{"formula": "Tl2Rb2Te2S", "sg": "C2/m, No. 12", "xc": "r2SCAN+rVV10", "absorption of a small sphere in water (400 to 700 nm) [μm²/μm³]": 20, "absorption of a small sphere in water (700 to 1350 nm) [μm²/μm³]": 2.6}
{"formula": "intermetallic Mg2Zr3Au3", "sg": "P6_3/mcm, No. 193", "xc": "r2SCAN", "absorption of a small sphere in water (400 to 700 nm) [μm²/μm³]": 17, "absorption of a small sphere in water (700 to 1350 nm) [μm²/μm³]": 4.0}
{"formula": "LaMgPd2Al", "sg": "P4/nmm", "xc": "r2SCAN", "absorption of a small sphere in water (400 to 700 nm) [μm²/μm³]": 29, "absorption of a small sphere in water (700 to 1350 nm) [μm²/μm³]": 5.1}
{"formula": "yttrium nickel ruthenium silicide YNiRuSi2", "sg": "I-4m2, No. 119", "xc": "r2SCAN", "absorption of a small sphere in water (400 to 700 nm) [μm²/μm³]": 20, "absorption of a small sphere in water (700 to 1350 nm) [μm²/μm³]": 5.5}
{"formula": "intermetallic Ca3Ag4Al7", "sg": "C2/m, No. 12", "xc": "r2SCAN", "absorption of a small sphere in water (400 to 700 nm) [μm²/μm³]": 15, "absorption of a small sphere in water (700 to 1350 nm) [μm²/μm³]": 4.0}
{"formula": "protactinium plutonium oxide Pa3PuO8", "sg": "Pm-3m, No. 221", "xc": "r2SCAN+U", "absorption of a small sphere in water (400 to 700 nm) [μm²/μm³]": 6.8, "absorption of a small sphere in water (700 to 1350 nm) [μm²/μm³]": 13}
{"formula": "Sc4PS3", "sg": "I4/mmm, No. 139", "xc": "r2SCAN", "absorption of a small sphere in water (400 to 700 nm) [μm²/μm³]": 29, "absorption of a small sphere in water (700 to 1350 nm) [μm²/μm³]": 13}
{"formula": "Sr2PdO4", "sg": "I4/mmm", "xc": "r2SCAN", "absorption of a small sphere in water (400 to 700 nm) [μm²/μm³]": 13, "absorption of a small sphere in water (700 to 1350 nm) [μm²/μm³]": 11}
{"formula": "intermetallic CaRhZn", "sg": "Imma, No. 74", "xc": "r2SCAN", "absorption of a small sphere in water (400 to 700 nm) [μm²/μm³]": 21, "absorption of a small sphere in water (700 to 1350 nm) [μm²/μm³]": 5.4}
{"formula": "titanium tungsten nitride Ti7WN8", "sg": "Fm-3m, No. 225", "xc": "r2SCAN", "absorption of a small sphere in water (400 to 700 nm) [μm²/μm³]": 47, "absorption of a small sphere in water (700 to 1350 nm) [μm²/μm³]": 1.5}
{"formula": "lanthanum rhodium silicide LaRhSi2", "sg": "Cmcm, No. 63", "xc": "r2SCAN", "absorption of a small sphere in water (400 to 700 nm) [μm²/μm³]": 19, "absorption of a small sphere in water (700 to 1350 nm) [μm²/μm³]": 7.9}
{"formula": "intermetallic Hf2NiCu3In2", "sg": "P3m1, No. 156", "xc": "r2SCAN", "absorption of a small sphere in water (400 to 700 nm) [μm²/μm³]": 12, "absorption of a small sphere in water (700 to 1350 nm) [μm²/μm³]": 6.1}
{"formula": "Mo2SrGe2C", "sg": "P4/mmm, No. 123", "xc": "r2SCAN", "absorption of a small sphere in water (400 to 700 nm) [μm²/μm³]": 13, "absorption of a small sphere in water (700 to 1350 nm) [μm²/μm³]": 4.0}
{"formula": "intermetallic HfTi2Rh", "sg": "P4/mmm, No. 123", "xc": "r2SCAN", "absorption of a small sphere in water (400 to 700 nm) [μm²/μm³]": 14, "absorption of a small sphere in water (700 to 1350 nm) [μm²/μm³]": 4.3}
{"formula": "intermetallic BaSr2CaZn", "sg": "P4/mmm, No. 123", "xc": "r2SCAN", "absorption of a small sphere in water (400 to 700 nm) [μm²/μm³]": 56, "absorption of a small sphere in water (700 to 1350 nm) [μm²/μm³]": 9.0}
{"formula": "magnesium rhodium aluminum silicide Mg3RhAl3Si2", "sg": "P-62m, No. 189", "xc": "r2SCAN", "absorption of a small sphere in water (400 to 700 nm) [μm²/μm³]": 12, "absorption of a small sphere in water (700 to 1350 nm) [μm²/μm³]": 6.1}
{"formula": "intermetallic Y4PdPt3", "sg": "Pm, No. 6", "xc": "r2SCAN", "absorption of a small sphere in water (400 to 700 nm) [μm²/μm³]": 17, "absorption of a small sphere in water (700 to 1350 nm) [μm²/μm³]": 7.0}
{"formula": "nickel zinc antimonide NiZnSb", "sg": "F-43m, No. 216", "xc": "r2SCAN", "absorption of a small sphere in water (400 to 700 nm) [μm²/μm³]": 12, "absorption of a small sphere in water (700 to 1350 nm) [μm²/μm³]": 11}
{"formula": "intermetallic Y2PtGa", "sg": "P4/mmm, No. 123", "xc": "r2SCAN", "absorption of a small sphere in water (400 to 700 nm) [μm²/μm³]": 21, "absorption of a small sphere in water (700 to 1350 nm) [μm²/μm³]": 4.6}
{"formula": "intermetallic La2PdIn2", "sg": "C2/m, No. 12", "xc": "r2SCAN", "absorption of a small sphere in water (400 to 700 nm) [μm²/μm³]": 21, "absorption of a small sphere in water (700 to 1350 nm) [μm²/μm³]": 6.3}
{"formula": "intermetallic Ag4Au", "sg": "C2/m, No. 12", "xc": "r2SCAN", "absorption of a small sphere in water (400 to 700 nm) [μm²/μm³]": 50, "absorption of a small sphere in water (700 to 1350 nm) [μm²/μm³]": 0.60}
{"formula": "intermetallic In6Al7", "sg": "R-3m, No. 166", "xc": "r2SCAN", "absorption of a small sphere in water (400 to 700 nm) [μm²/μm³]": 2.1, "absorption of a small sphere in water (700 to 1350 nm) [μm²/μm³]": 0.53}
{"formula": "intermetallic Mg3Ag2Zn", "sg": "P4/mmm, No. 123", "xc": "r2SCAN", "absorption of a small sphere in water (400 to 700 nm) [μm²/μm³]": 8.0, "absorption of a small sphere in water (700 to 1350 nm) [μm²/μm³]": 2.6}
{"formula": "intermetallic MgIrAgZn", "sg": "F-43m, No. 216", "xc": "r2SCAN", "absorption of a small sphere in water (400 to 700 nm) [μm²/μm³]": 25, "absorption of a small sphere in water (700 to 1350 nm) [μm²/μm³]": 4.2}